Simulation summary

GLLB-SC gives monoclinic Rb2TeBr2Cl2I2 (space group C2/m, #12) (remark: doubtful) an electron effective mass m* of 0.74 m_e.
LMBJ gives montroydite (HgO) (space group Pnma, #62) (under biaxial strain of -1.6% in the (010) plane) an electron effective mass m* of 1.41 m_e.
DFT-LDA gives orthorhombic CS2 (space group Cmce, #64) (remark: doubtful: it relaxed to a cell whose proportions differ from the given one's by over 8%) an electron effective mass m* of 0.58 m_e.
HSE06 hybrid DFT predicts that tetragonal TaAg2LiSe4 (space group P-42m, #111) has an electron effective mass m* of 1.07 m_e.
r2SCAN meta-GGA gives tetragonal AuLiRb2H6 (space group I4/mmm, #139) an electron effective mass m* of 0.96 m_e.
HSE06 hybrid DFT predicts that monoclinic CdPbF4 (space group C2/m, #12) (lattice parameters set to PbCuF4 values) has an electron effective mass m* of 0.52 m_e.
HSE06+D3(BJ) predicts that monoclinic Al2SeS (space group P21/m, #11) (lattice parameters set to Ga2SeS values) (remark: doubtful) has an electron effective mass m* of 0.41 m_e.
rev-vdW-DF2 predicts that monoclinic ZrHfSeO5 (space group Pm, #6) (uniaxial ε_[010] = -1.5%, ε⊥ = 0) has an electron effective mass m* of 0.54 m_e.
GGA-PBEsol predicts that trigonal Ta2MgBa3O9 (space group P-3m1, #164) (under 9 GPa) has an electron effective mass m* of 0.63 m_e.
r2SCAN meta-GGA predicts that tetragonal WTiCs2N4 (space group I-4, #82) has an electron effective mass m* of 0.42 m_e.
r2SCAN-L predicts that rhombohedral Zn5HgS4Te2 (space group R3, #146) has an electron effective mass m* of 0.15 m_e.
GFN1-xTB (tight binding) gives ST12 Ge (biaxially strained by +1% in the (001) plane, cell otherwise fixed) an electron effective mass m* of 0.10 m_e. When unstrained Ge (Fd-3m) is measured, the electron mass is 0.08 m_e (smallest effective mass).
r2SCAN meta-GGA gives monoclinic BiLaRb2Te4 (space group P2/m, #10) (under 1 GPa) (remark: doubtful) an electron effective mass m* of 0.29 m_e.
WC predicts that wurtzite BeSe has an electron effective mass m* of 0.39 m_e.
GGA-PBEsol predicts that ilmenite CdSnO3 (space group R-3) has an electron effective mass m* of 0.17 m_e.
GGA-PBEsol predicts that monoclinic AlCsS2 (space group C2/c, #15) (uniaxial ε_[010] = -2.25%, ε⊥ = 0) has an electron effective mass m* of 0.32 m_e.